BiYCaTe<sub>2</sub> [#129] / r2SCAN+rVV10 / K<sub>0</sub> 53 GPa
HfAs<sub>2</sub>S<sub>2</sub> [#166] / r2SCAN+rVV10 / K<sub>0</sub> 33 GPa
Ag<sub>2</sub>SrSiSe<sub>4</sub> [#40] / DFT (r2SCAN) / K<sub>0</sub> 40 GPa
β-V<sub>2</sub>O<sub>5</sub> [#11] / r2SCAN+U / K<sub>0</sub> 48 GPa [expt.: V2O5 (Pmmn): bulk modulus 50 GPa]